Calculated properties

Formula; Case; Method; Remark; Result
O interstitial in amorphous In-Ga-Zn-O (In:Ga:Zn = 1:2:1); at a site where it rests at charge 0 as a peroxide ion, with O bonded to In at 2.11 Å, Zn at 2.11 Å, and O bonded to Ga at 1.85 Å, In at 2.32 Å; HSE06; "a learned potential made the glass; not checked against measurements, and a related check on crystals missed; a single hole may be bound too weakly; one site in one model"; "(0/−1) level's depth below the conduction band minimum 1.02 eV; (−1/−2) level's depth below the conduction band minimum 1.67 eV; (0/−1) level relative to the valence band maximum 1.85 eV; (−1/−2) level relative to the valence band maximum 1.20 eV"
the gas-phase insertion InCl3 + SiCl2 → In(SiCl3)Cl2; -; PBE0-D3(BJ)//ωB97X-D3(BJ); -; molar reaction enthalpy Δ_rH at T = 298 K -178.1 kJ mol⁻¹
initially clean amorphous Al2O3 after adsorption of 9.9 HF/nm²; A = 1.11 nm² per surface cell; r2SCAN+rVV10; "a rebuilt layer, which a real surface needn't reach; one patch of a glass that a learned potential made; the slab may be too thin"; "mean Bader charge before the modification, lifted surface Al bonded to 2 F of the added atoms 2.57 e; mean Bader charge after the modification, lifted surface Al bonded to 2 F of the added atoms 2.62 e; mean interatomic distance r(Al–O) in the unmodified structure for back bonds that remain intact when surface Al binds 2 added F and is lifted 1.732 Å; final mean length of the Al–O back bonds that survive modification, for surface Al lifted and bonded to 2 added F 1.879 Å"
otherwise clean silicon (001)-(2×1) surface; "reaction BH2* → BH* + H* (decomposition of an adsorbed fragment; the group's H moves to a surface Si atom that is three or more bonds from its site, and its B atom bonds to a surface Ge atom that is bonded to its site) at the two atoms of one dimer (Ge-BH2 and Ge-H), lateral cell area of 2.36 nm²"; transition-state theory on HSE06-D3(BJ)//r2SCAN+rVV10; "r2SCAN+rVV10 missed its lab check on barriers; a state with two lone dangling bonds may have a lower, spin-polarized form; the surface rearranged as it relaxed"; "log10 of the rate constant in s⁻¹ at 400 °C 1.6; log10 of the rate constant in s⁻¹ at 600 °C 4.2; log10 of the rate constant in s⁻¹ at 800 °C 5.9; log10 of the rate constant in s⁻¹ at 1000 °C 7.0"